Computed values

- breaking of the B–F bond of [BF3-F]⁻(aq) by a water molecule with the aid of HF, 3 additional explicit water molecules, 1 M etchant, direct pathway without adduct formation: r2SCAN-D4/SMD//B3LYP-D4 (remark: this method missed its lab check; the change with temperature is unreliable) log10 of the Eyring rate per bond in s⁻¹ (80 °C, 1 mol/L of etchant) -8.2
- neutral aqueous hydrolysis of MoO2(OH)–OMoO2OH (a cluster mimicking MoO3) at the Mo–O bond, extra explicit H2O: 3, medium: pure water, reaction: hydrolysis: PBE0-D3(BJ)/SMD//B3LYP-D4 (remark: this method missed its lab check; the change with temperature is unreliable; the metal has fewer neighbors than in many solids, so may react far more easily than its film; the metal may hold too few waters; ωB97M-V's barriers on metals are below measured ones; forms with a further bridge, which can be much lower, were left out) log10 of the Eyring rate per bond in s⁻¹ (80 °C, in pure water) 8.2, log10 of the Eyring rate per bond in s⁻¹ (160 °C, in pure water) 7.3
- reaction in which two HF molecules split the Si–O bond of Si(CH3)(OH)2–OSi(OH)3 (a cluster model of a low-dielectric-constant organosilicate) in water, 3 additional explicit water molecules, 1 M preassociated etchant, associative pathway: PBE0-D3(BJ)/SMD//B3LYP-D4 (remark: this method missed its lab check; the change with temperature is unreliable) log10 of the Eyring rate per bond in s⁻¹ (80 °C, 1 mol/L of preassociated etchant) 1.0
- reaction in water of the H2PO4⁻ anion with the silicon nitride model compound Si(OH)2F-NHSiH3 to break the Si–N bond, explicit solvation by 3 further H2O, 1 mol dm⁻³ etchant, by an associative mechanism: r2SCAN-D4/SMD//B3LYP-D4 (remark: this method missed its lab check; the change with temperature is unreliable; ωB97M-V's Si-N barriers are far below those from measured etch rates) log10 of the Eyring rate per bond in s⁻¹ (80 °C, 1 mol/L of etchant) 7.5, log10 of the Eyring rate per bond in s⁻¹ (160 °C, 1 mol/L of etchant) 6.4
- the aqueous cleavage of the Si-Ge bond of SiF3-Ge(GeH3)3 (a cluster model of SiGe) by water, 3 further explicit waters, in pure water, associative path: LC-ωPBE-D3(BJ)/SMD//B3LYP-D4 (remark: this method missed its lab check; the change with temperature is unreliable; ωB97M-V's barriers for Ge and SiGe are far above those from measured etch rates) log10 of the Eyring rate per bond in s⁻¹ (80 °C, in pure water) -2.9, log10 of the Eyring rate per bond in s⁻¹ (160 °C, in pure water) -1.6
- hydrolysis of Si(CH2Cl)(CH3)2-OSiH3 at the Si-O bond by H2O in water (cluster model of a silylated oxide or low-k film), neat H₂O, associative path, 3 added explicit H₂O: r2SCAN-D4/SMD//B3LYP-D4 (remark: this method missed its lab check; the change with temperature is unreliable) log10 of the Eyring rate per bond in s⁻¹ (80 °C, in pure water) -6.6, log10 of the Eyring rate per bond in s⁻¹ (160 °C, in pure water) -4.5
- attack of HF2⁻, accompanied by NH4⁺, that cleaves the Si–O bond of Si(OSiH3)(OH)2-OH (a molecular model of SiO2) in water, 3 additional explicit water molecules, 1 M preassociated etchant, associative pathway: PBE0-D3(BJ)/SMD//B3LYP-D4 (remark: this method missed its lab check; the change with temperature is unreliable) log10 of the Eyring rate per bond in s⁻¹ (80 °C, 1 mol/L of preassociated etchant) 4.6
- the aqueous cleavage of the Si-O bond of Si(OH)2-O in the ring Si(OH)2O(SiH2O)2 (a cluster model of strained SiO2) by water (helped by NH3), 3 further explicit waters, etchant at 1 mol/L, associative path: LC-ωPBE-D3(BJ)/SMD//B3LYP-D4 (remark: this method missed its lab check; the change with temperature is unreliable) log10 of the Eyring rate per bond in s⁻¹ (80 °C, 1 mol/L of etchant) 3.7
- Si-C bond breaking by aqueous F⁻ etchant on SiC or SiCO (both represented by the SiF3-CH2CH2SiH3 cluster), explicit solvation by 3 further H2O, 1 mol dm⁻³ etchant, by an associative mechanism: PBE0-D3(BJ)/SMD//B3LYP-D4 (remark: this method missed its lab check; the change with temperature is unreliable) log10 of the Eyring rate per bond in s⁻¹ (80 °C, 1 mol/L of etchant) -7.1
- oxidation by aqueous ClO⁻ of the Si-Si bond at a (100)-like SiHF-Si edge site of the H-terminated Si10 cage model of silicon, explicit solvation by 3 extra waters, 1 molar etchant, oxidation in more than one elementary step: PBE0-D3(BJ)/SMD//B3LYP-D4 (remark: this method missed its lab check; the change with temperature is unreliable; only the oxidant's O transfer was searched, and its Cl transfer may be much faster) log10 of the Eyring rate per bond in s⁻¹ (80 °C, 1 mol/L of etchant) 4.5
- H3O⁺-assisted hydrolysis of Ge(OGeH3)(OH)2–OGeH3 (a cluster mimicking GeO2) at the Ge–O bond in water, explicit solvation by 3 further H2O, 1 mol dm⁻³ etchant, by an associative mechanism: PBE0-D3(BJ)/SMD//B3LYP-D4 (remark: this method missed its lab check; the change with temperature is unreliable; probably too high, as the hydronium must stay beside the bond) log10 of the Eyring rate per bond in s⁻¹ (80 °C, 1 mol/L of etchant) 4.2, log10 of the Eyring rate per bond in s⁻¹ (160 °C, 1 mol/L of etchant) 3.7
- the aqueous cleavage of the Zr-O bond of Zr(OSiH3)2(OH)-OSiH3 (a cluster model of a silicate of Zr) by HCl, 3 further explicit waters, etchant at 1 mol/L, its parts already together, a path on which the metal first binds the new group: PBE0-D3(BJ)/SMD//B3LYP-D4 (remark: this method missed its lab check; the change with temperature is unreliable; B3LYP-D4 and ωB97M-V disagree, so the saddle may be misplaced; the metal has fewer neighbors than in many solids, so may react far more easily than its film; the metal may hold too few waters; ωB97M-V's barriers on metals are below measured ones; forms with a further bridge, which can be much lower, were left out) log10 of the Eyring rate per bond in s⁻¹ (80 °C, 1 mol/L of preassociated etchant) 3.2
- aqueous-phase reaction of H2O2 with the yttrium silicate model cluster Y(OH)2(H2O)–OSi(OH)3 that breaks the Y–O bond but preserves the O–O bond, 3 additional explicit water molecules, 1 M etchant, pathway in which the metal first binds the incoming group: LC-ωPBE-D3(BJ)/SMD//B3LYP-D4 (remark: this method missed its lab check; the change with temperature is unreliable; the metal has fewer neighbors than in many solids, so may react far more easily than its film; the metal may hold too few waters; ωB97M-V's barriers on metals are below measured ones; forms with a further bridge, which can be much lower, were left out) log10 of the Eyring rate per bond in s⁻¹ (80 °C, 1 mol/L of etchant) 7.6
- HCl-induced splitting of GaF2(H2O)-OGa(OH)2(H2O) (Ga2O3 model cluster) at its Ga–O bond under aqueous conditions, with 3 extra waters treated explicitly, 1 mol L⁻¹ preassembled etchant, metal first coordinates the incoming group: ωB97M-V/C-PCM//B3LYP-D4 (remark: this method missed its lab check; the change with temperature is unreliable; the metal has fewer neighbors than in many solids, so may react far more easily than its film; the metal may hold too few waters; ωB97M-V's barriers on metals are below measured ones; forms with a further bridge, which can be much lower, were left out) log10 of the Eyring rate per bond in s⁻¹ (80 °C, 1 mol/L of preassociated etchant) 5.8
- the aqueous cleavage of the Zn-O bond of Zn(OH)(H2O)2-OSn(OH)3 (a cluster model of an oxide of In, Ga, Zn or Sn, such as IGZO or ITO) by HF, 3 further explicit waters, etchant at 1 mol/L, a path on which the metal first binds the new group: PBE0-D3(BJ)/SMD//B3LYP-D4 (remark: this method missed its lab check; the change with temperature is unreliable; the metal has fewer neighbors than in many solids, so may react far more easily than its film; the metal may hold too few waters; ωB97M-V's barriers on metals are below measured ones; forms with a further bridge, which can be much lower, were left out) log10 of the Eyring rate per bond in s⁻¹ (80 °C, 1 mol/L of etchant) 7.8
- the aqueous cleavage of the Si-N bond of Si(SiH3)3-NHSiH3 (a cluster model of silicon-rich nitride) by water, 3 further explicit waters, in pure water, associative path: ωB97M-V/C-PCM//B3LYP-D4 (remark: this method missed its lab check; the change with temperature is unreliable; ωB97M-V's Si-N barriers are far below those from measured etch rates) log10 of the Eyring rate per bond in s⁻¹ (80 °C, in pure water) -5.1, log10 of the Eyring rate per bond in s⁻¹ (160 °C, in pure water) -3.5
- the aqueous cleavage of the Si-P bond of SiH2(OH)-PH2 (a cluster model of phosphorus-doped silicon) by F⁻ with NH4⁺, 3 further explicit waters, etchant at 1 mol/L, its parts already together, associative path: r2SCAN-D4/SMD//B3LYP-D4 (remark: this method missed its lab check; the change with temperature is unreliable) log10 of the Eyring rate per bond in s⁻¹ (80 °C, 1 mol/L of preassociated etchant) 5.1
- reaction of HF and H3O⁺ with Ge(GeH3)3-GeH3 in water breaking the Ge-Ge bond (cluster model of Ge), 3 extra explicit water molecules, etchant 1 M with components pre-complexed, dissociative route: r2SCAN-D4/SMD//B3LYP-D4 (remark: this method missed its lab check; the change with temperature is unreliable; ωB97M-V's barriers for Ge and SiGe are far above those from measured etch rates) log10 of the Eyring rate per bond in s⁻¹ (80 °C, 1 mol/L of preassociated etchant) -12.7
- aqueous cleavage of the Al-N bond of Al(OH)2(H2O)-NHAl(OH)2(H2O) (a cluster model of AlN) by NH2OH (by its O), 3 additional explicit water molecules, 1 M etchant, pathway in which the metal first binds the incoming group: PBE0-D3(BJ)/SMD//B3LYP-D4 (remark: this method missed its lab check; the metal has fewer neighbors than in many solids, so may react far more easily than its film; the metal may hold too few waters; ωB97M-V's barriers on metals are below measured ones; forms with a further bridge, which can be much lower, were left out) log10 of the Eyring rate per bond in s⁻¹ (25 °C, 1 mol/L of etchant) 1.2
- breaking of the Si-N bond of the SiN_x model cluster Si(NHSiH3)2F-NHSiH3 by the H3PO4/H3O⁺ pair in water, 3 additional explicit water molecules, 1 M preassociated etchant, associative pathway: ωB97M-V/C-PCM//B3LYP-D4 (remark: this method missed its lab check; the change with temperature is unreliable; ωB97M-V's Si-N barriers are far below those from measured etch rates) log10 of the Eyring rate per bond in s⁻¹ (80 °C, 1 mol/L of preassociated etchant) 5.5, log10 of the Eyring rate per bond in s⁻¹ (160 °C, 1 mol/L of preassociated etchant) 5.1
- HF-induced splitting of GaF2(H2O)-OGa(OH)2(H2O) (Ga2O3 model cluster) at its Ga–O bond with H3O⁺ as co-reactant under aqueous conditions, with 3 extra waters treated explicitly, 1 mol L⁻¹ preassembled etchant, metal first coordinates the incoming group: PBE0-D3(BJ)/SMD//B3LYP-D4 (remark: this method missed its lab check; the change with temperature is unreliable; the metal has fewer neighbors than in many solids, so may react far more easily than its film; the metal may hold too few waters; ωB97M-V's barriers on metals are below measured ones; forms with a further bridge, which can be much lower, were left out) log10 of the Eyring rate per bond in s⁻¹ (80 °C, 1 mol/L of preassociated etchant) 6.5
- HF2⁻-induced splitting of InCl2(H2O)-NHIn(OH)2(H2O) (InN model cluster) at its In–N bond under aqueous conditions, 3 additional explicit water molecules, 1 M etchant, pathway in which the metal first binds the incoming group: LC-ωPBE-D3(BJ)/SMD//B3LYP-D4 (remark: this method missed its lab check; the change with temperature is unreliable; the metal has fewer neighbors than in many solids, so may react far more easily than its film; the metal may hold too few waters; ωB97M-V's barriers on metals are below measured ones; forms with a further bridge, which can be much lower, were left out) log10 of the Eyring rate per bond in s⁻¹ (80 °C, 1 mol/L of etchant) 2.6
- Si-Si cleavage by OH⁻(aq) in SiGe modeled as the SiF3-Si(SiH3)2GeH3 cluster, explicit solvation by 3 further H2O, 1 mol dm⁻³ etchant, by an associative mechanism: ωB97M-V/C-PCM//B3LYP-D4 (remark: this method missed its lab check; the change with temperature is unreliable) log10 of the Eyring rate per bond in s⁻¹ (80 °C, 1 mol/L of etchant) 4.5
- wet-etch step in which aqueous F⁻ together with NH4⁺ breaks the Si-O bond of Si(OSiH3)2(OH)-OH (cluster model for SiO2), 3 additional explicit water molecules, 1 M preassociated etchant, associative pathway: ωB97M-V/C-PCM//B3LYP-D4 (remark: this method missed its lab check; the change with temperature is unreliable) log10 of the Eyring rate per bond in s⁻¹ (80 °C, 1 mol/L of preassociated etchant) 2.5
- Si–O bond cleavage at SiF2-O in the SiF2O(SiH2O) ring (a cluster model of strained SiO2) by H3PO4 in aqueous solution, explicit solvation by 3 further H2O, 1 mol dm⁻³ etchant, by an associative mechanism: r2SCAN-D4/SMD//B3LYP-D4 (remark: this method missed its lab check; the change with temperature is unreliable) log10 of the Eyring rate per bond in s⁻¹ (80 °C, 1 mol/L of etchant) 5.8, log10 of the Eyring rate per bond in s⁻¹ (160 °C, 1 mol/L of etchant) 6.2
- Ge-Ge bond cleavage in Ge(GeH3)2(OH)-GeH3 (a cluster model of germanium) by NH2O⁻ in aqueous solution, explicit solvation by 3 further H2O, 1 mol dm⁻³ etchant, by an associative mechanism: r2SCAN-D4/SMD//B3LYP-D4 (remark: this method missed its lab check; the change with temperature is unreliable; ωB97M-V's barriers for Ge and SiGe are far above those from measured etch rates) log10 of the Eyring rate per bond in s⁻¹ (80 °C, 1 mol/L of etchant) 1.6
- aqueous-phase H2SO5 oxidation of the Si-H bond in Si(OH)3-H, 3 additional explicit water molecules, 1 M preassociated etchant, stepwise oxidation: LC-ωPBE-D3(BJ)/SMD//B3LYP-D4 (remark: this method missed its lab check; the change with temperature is unreliable) log10 of the Eyring rate per bond in s⁻¹ (80 °C, 1 mol/L of preassociated etchant) -5.2, log10 of the Eyring rate per bond in s⁻¹ (130 °C, 1 mol/L of preassociated etchant) -4.1
- HF-induced splitting of InF2(H2O)-NHIn(OH)2(H2O) (InN model cluster) at its In–N bond under aqueous conditions, 3 additional explicit water molecules, 1 M etchant, pathway in which the metal first binds the incoming group: r2SCAN-D4/SMD//B3LYP-D4 (remark: this method missed its lab check; the change with temperature is unreliable; the metal has fewer neighbors than in many solids, so may react far more easily than its film; the metal may hold too few waters; ωB97M-V's barriers on metals are below measured ones; forms with a further bridge, which can be much lower, were left out) log10 of the Eyring rate per bond in s⁻¹ (80 °C, 1 mol/L of etchant) 2.3
- aqueous cleavage of the Si-Si bond of Si(OH)-Si at a corner of a ten-atom cage cut from silicon and capped with H, as on a (111) face (a cluster model of silicon) by water (helped by H3PO4), explicit solvation by 3 further H2O, 1 mol dm⁻³ etchant, by an associative mechanism: ωB97M-V/C-PCM//B3LYP-D4 (remark: this method missed its lab check; the change with temperature is unreliable) log10 of the Eyring rate per bond in s⁻¹ (80 °C, 1 mol/L of etchant) -4.0, log10 of the Eyring rate per bond in s⁻¹ (160 °C, 1 mol/L of etchant) -2.9
- HF-induced splitting of TaO(OH)2-OTaO(OH)2 (Ta2O5 model cluster) at its Ta–O bond under aqueous conditions, 6 additional explicit water molecules, 1 M etchant, pathway in which the metal first binds the incoming group: PBE0-D3(BJ)/SMD//B3LYP-D4 (remark: this method missed its lab check; the change with temperature is unreliable; the metal has fewer neighbors than in many solids, so may react far more easily than its film; the metal may hold too few waters; ωB97M-V's barriers on metals are below measured ones; forms with a further bridge, which can be much lower, were left out) log10 of the Eyring rate per bond in s⁻¹ (80 °C, 1 mol/L of etchant) 4.4
- cleavage of the Si–O bond in the Ga silicate model cluster SiF3-OGa(OH)2(H2O) by aqueous HF, explicit solvation by 3 further H2O, 1 mol dm⁻³ etchant, by an associative mechanism: LC-ωPBE-D3(BJ)/SMD//B3LYP-D4 (remark: this method missed its lab check; the change with temperature is unreliable; the metal has fewer neighbors than in many solids, so may react far more easily than its film; the metal may hold too few waters; forms with a further bridge, which can be much lower, were left out) log10 of the Eyring rate per bond in s⁻¹ (80 °C, 1 mol/L of etchant) 7.2
- the aqueous cleavage of the Hf-N bond of HfF3-NHHf(OH)3 (a cluster model of the oxidised surface of a nitride of Hf) by water, 3 further explicit waters, in pure water, hydrolysis: PBE0-D3(BJ)/SMD//B3LYP-D4 (remark: this method missed its lab check; the change with temperature is unreliable; the metal has fewer neighbors than in many solids, so may react far more easily than its film; the metal may hold too few waters; ωB97M-V's barriers on metals are below measured ones; forms with a further bridge, which can be much lower, were left out) log10 of the Eyring rate per bond in s⁻¹ (80 °C, in pure water) 4.7, log10 of the Eyring rate per bond in s⁻¹ (160 °C, in pure water) 6.5